Simulation summary

Ba4Sr2Te5S (space group Cm) was studied in DFT (LDA), where its hole mass (harmonic mean over directions) equals 0.370 m_e. Within PET-OMat-S (machine-learned potential), WPd3In2 (space group P4/mmm) is found to have an elastic constant C44 of 53.83 GPa, a Poisson's ratio (Hill average) of 0.363, a longitudinal speed of sound in a polycrystal of 4.095 km/s, a transverse speed of sound in a polycrystal of 1.897 km/s and an elastic Debye temperature of 247.3 K. Within OFR2, ScAlN2 (space group P3m1) is found to have a volume of 12.3 Å³ per atom. Within DFT-PBEsol, scheelite scandium vanadate is found to have a static dielectric constant of 22.8. Within DFT (LDA), TaMoCSe2 (space group P3m1) is found to have a density of states within about 0.2 eV of the Fermi level of 0.361 states/eV per atom. Within PET-OMat-S (machine-learned potential), rock-salt indium(III) arsenide (space group Fm-3m) (ε_biax = -2% in the (001) plane) is found to have a lowest optical phonon at the zone centre (negative if imaginary) of 56.91 cm⁻¹. Rb2NaLi3H6 (space group C2) was studied in r2SCAN+D3(BJ), where its electron effective mass equals 0.53 electron masses. Al3P2As (space group I-4m2) was studied in PET-MAD-S 1.6 (machine-learned potential), where its lowest optical phonon at the zone centre (negative if imaginary) equals 112.8 cm⁻¹, its mean lattice thermal conductivity at 300 K equals 56.50 W/(m K), its lattice thermal conductivity across the c axis at 300 K equals 64.18 W/(m K) and its mean lattice thermal conductivity at 300 K with a single isotope of each element equals 56.50 W/(m K).